First-principles data

Rb2MnSe2 (Ibam)
functional: r²SCAN+rVV10
rms displacement along one axis at 298 K (Rb): 0.159 Å
rms displacement along one axis at 298 K (Mn): 0.130 Å
rms displacement along one axis at 298 K (Se): 0.144 Å

Cr5Ge3 (I4/mcm)
functional: DFT-r2SCAN
rms displacement along one axis at 298 K (Cr): 0.093 Å
rms displacement along one axis at 298 K (Ge): 0.084 Å

Cu₂SiSe₃ (Cmc2₁)
functional: DFT-r2SCAN
rms displacement along one axis at 298 K (Cu): 0.128 Å
rms displacement along one axis at 298 K (Si): 0.090 Å
rms displacement along one axis at 298 K (Se): 0.096 Å

In₂IrSr (Cmcm)
functional: DFT-r2SCAN
rms displacement along one axis at 298 K (Sr): 0.105 Å
rms displacement along one axis at 298 K (Ir): 0.091 Å
rms displacement along one axis at 298 K (In): 0.098 Å

V₄Sc₂O₉ (P2/c)
functional: r²SCAN+U
rms displacement along one axis at 298 K (Sc): 0.064 Å
rms displacement along one axis at 298 K (V): 0.060 Å
rms displacement along one axis at 298 K (O): 0.071 Å

In₂Ag₂TeSe₃ (C2)
functional: r²SCAN+rVV10
rms displacement along one axis at 298 K (Ag): 0.206 Å
rms displacement along one axis at 298 K (In): 0.138 Å
rms displacement along one axis at 298 K (Te): 0.144 Å
rms displacement along one axis at 298 K (Se): 0.145 Å

botallackite (copper oxychloride)
functional: r²SCAN+rVV10
rms displacement along one axis at 298 K (Cu): 0.100 Å
rms displacement along one axis at 298 K (O): 0.101 Å
rms displacement along one axis at 298 K (H): 0.166 Å
rms displacement along one axis at 298 K (Cl): 0.131 Å

MoTe₂O₇ (P2₁/c)
functional: DFT-r2SCAN
rms displacement along one axis at 298 K (Mo): 0.097 Å
rms displacement along one axis at 298 K (Te): 0.093 Å
rms displacement along one axis at 298 K (O): 0.118 Å

AlWO4 (C2/m)
functional: r²SCAN+U
rms displacement along one axis at 298 K (Al): 0.056 Å
rms displacement along one axis at 298 K (W): 0.045 Å
rms displacement along one axis at 298 K (O): 0.063 Å

Ca(H₂PO₄)₂·H₂O (P1̄)
functional: r²SCAN+rVV10
rms displacement along one axis at 298 K (Ca): 0.097 Å
rms displacement along one axis at 298 K (H): 0.171 Å
rms displacement along one axis at 298 K (P): 0.099 Å
rms displacement along one axis at 298 K (O): 0.130 Å

Mg₄TeSe₂S (P4̄m2)
functional: r²SCAN+rVV10
rms displacement along one axis at 298 K (Mg): 0.125 Å
rms displacement along one axis at 298 K (Te): 0.123 Å
rms displacement along one axis at 298 K (Se): 0.115 Å
rms displacement along one axis at 298 K (S): 0.110 Å

Ca5Sb3 (P63/mcm)
functional: r²SCAN+rVV10
rms displacement along one axis at 298 K (Ca): 0.121 Å
rms displacement along one axis at 298 K (Sb): 0.097 Å

Rb2LiGaF6 (R-3m)
functional: DFT-r2SCAN
rms displacement along one axis at 298 K (Rb): 0.113 Å
rms displacement along one axis at 298 K (Li): 0.140 Å
rms displacement along one axis at 298 K (Ga): 0.087 Å
rms displacement along one axis at 298 K (F): 0.120 Å

NiMoP₈ (P3̄1c)
functional: DFT-r2SCAN
rms displacement along one axis at 298 K (Mo): 0.059 Å
rms displacement along one axis at 298 K (Ni): 0.057 Å
rms displacement along one axis at 298 K (P): 0.064 Å

LiMoO₆P (P2₁/c)
functional: DFT-r2SCAN
rms displacement along one axis at 298 K (Li): 0.169 Å
rms displacement along one axis at 298 K (Mo): 0.076 Å
rms displacement along one axis at 298 K (P): 0.072 Å
rms displacement along one axis at 298 K (O): 0.100 Å

inverse Heusler NiFe₂Si
functional: DFT-r2SCAN
rms displacement along one axis at 298 K (Fe): 0.062 Å
rms displacement along one axis at 298 K (Ni): 0.068 Å
rms displacement along one axis at 298 K (Si): 0.068 Å

ZrSiTe (P4/nmm)
functional: r²SCAN+rVV10
rms displacement along one axis at 298 K (Zr): 0.069 Å
rms displacement along one axis at 298 K (Si): 0.077 Å
rms displacement along one axis at 298 K (Te): 0.078 Å

cerium oxychloride (P4/nmm)
functional: r²SCAN+U
rms displacement along one axis at 298 K (Ce): 0.075 Å
rms displacement along one axis at 298 K (O): 0.084 Å
rms displacement along one axis at 298 K (Cl): 0.108 Å

Er₅Sb₃ (P6₃/mcm)
functional: r²SCAN+rVV10
rms displacement along one axis at 298 K (Er): 0.083 Å
rms displacement along one axis at 298 K (Sb): 0.080 Å

NaLi3GeO4 (I41/a)
functional: DFT-r2SCAN
rms displacement along one axis at 298 K (Na): 0.138 Å
rms displacement along one axis at 298 K (Li): 0.111 Å
rms displacement along one axis at 298 K (Ge): 0.074 Å
rms displacement along one axis at 298 K (O): 0.097 Å

Al₃Mn₂ (P4₁32)
functional: DFT-r2SCAN
rms displacement along one axis at 298 K (Mn): 0.073 Å
rms displacement along one axis at 298 K (Al): 0.081 Å

SnPtSe₄ (P2/m)
functional: r²SCAN+rVV10
rms displacement along one axis at 298 K (Pt): 0.082 Å
rms displacement along one axis at 298 K (Sn): 0.101 Å
rms displacement along one axis at 298 K (Se): 0.096 Å

NiCN2 (P63/mmc)
functional: DFT-r2SCAN
rms displacement along one axis at 298 K (Ni): 0.072 Å
rms displacement along one axis at 298 K (C): 0.076 Å
rms displacement along one axis at 298 K (N): 0.084 Å

NiBiSr₂O₆ (I4/m)
functional: r²SCAN+U
rms displacement along one axis at 298 K (Sr): 0.086 Å
rms displacement along one axis at 298 K (Bi): 0.058 Å
rms displacement along one axis at 298 K (Ni): 0.062 Å
rms displacement along one axis at 298 K (O): 0.096 Å

CuAl2Cr3S8 (R3m)
functional: DFT-r2SCAN
rms displacement along one axis at 298 K (Cu): 0.096 Å
rms displacement along one axis at 298 K (Al): 0.081 Å
rms displacement along one axis at 298 K (Cr): 0.073 Å
rms displacement along one axis at 298 K (S): 0.076 Å

Rb₃CO₃F (R3̄c)
functional: DFT-r2SCAN
rms displacement along one axis at 298 K (Rb): 0.160 Å
rms displacement along one axis at 298 K (C): 0.140 Å
rms displacement along one axis at 298 K (O): 0.181 Å
rms displacement along one axis at 298 K (F): 0.136 Å

bismuth copper oxyselenide (P4/nmm)
functional: DFT-r2SCAN
rms displacement along one axis at 298 K (Bi): 0.100 Å
rms displacement along one axis at 298 K (Cu): 0.144 Å
rms displacement along one axis at 298 K (O): 0.092 Å
rms displacement along one axis at 298 K (Se): 0.103 Å

Cd3SiO5 (P4/nmm)
functional: DFT-r2SCAN
rms displacement along one axis at 298 K (Cd): 0.095 Å
rms displacement along one axis at 298 K (Si): 0.068 Å
rms displacement along one axis at 298 K (O): 0.092 Å

Bi₂TbO₄Br (P4/mmm)
functional: DFT-r2SCAN
rms displacement along one axis at 298 K (Tb): 0.076 Å
rms displacement along one axis at 298 K (Bi): 0.075 Å
rms displacement along one axis at 298 K (O): 0.084 Å
rms displacement along one axis at 298 K (Br): 0.122 Å

Cs3Sc2Cl9 (R-3c)
functional: r²SCAN+rVV10
rms displacement along one axis at 298 K (Cs): 0.158 Å
rms displacement along one axis at 298 K (Sc): 0.124 Å
rms displacement along one axis at 298 K (Cl): 0.149 Å

InPdY (P6̄2m)
functional: DFT-r2SCAN
rms displacement along one axis at 298 K (Y): 0.093 Å
rms displacement along one axis at 298 K (Pd): 0.097 Å
rms displacement along one axis at 298 K (In): 0.095 Å

silicon diselenide (P2₁/c)
functional: r²SCAN+rVV10
rms displacement along one axis at 298 K (Si): 0.132 Å
rms displacement along one axis at 298 K (Se): 0.147 Å